First-principles data

InBP2 [P3m1], (11-20) surface, 7.3 Å film by PBE → electron affinity χ 4.25 eV
KPd₂O₃ [R-3m, #166], V(K)⁰, 24-atom simulation cell, with respect to the elemental phases by PBEsol → defect formation energy 2.68 eV